Calculated properties

DD-PBE0 on HSE06 geometries predicts that the Mg–Ta complex (MgHf–TaHf) in monoclinic HfO2 (charge -2, spin 1/2, about C1 symmetry, nucleus: Hf with 7 O at 2.05 to 2.24 Å, 3.43 Å from the atom with the most spin) has a net spin on the atom (in its Voronoi cell) of 0.008 electrons.

r2SCAN on HSE06 geometries predicts that the B–Cl complex (BC–ClC) in 4H-SiC (4H polytype, charge -1, spin 1/2, on the hexagonal site of C and the quasi-cubic site of C, about C1 symmetry, nucleus: C with 4 Si at 1.83 to 1.90 Å, 1.83 Å from the atom with the most spin) has a net spin on the atom (in its Voronoi cell) of 0.033 electrons.

r2SCAN on HSE06 geometries predicts that the W–H complex (W(Hf)–H(i)) in ZrHfO4 (space group Pc) (polar orthorhombic phase, Hf and Zr in alternate (001) planes, charge +1, spin 1, about C1 symmetry, nucleus: Zr with 7 O at 2.03 to 2.27 Å, 3.37 Å from the atom with the most spin) has a net spin on the atom (in its Voronoi cell) of 0.007 electrons.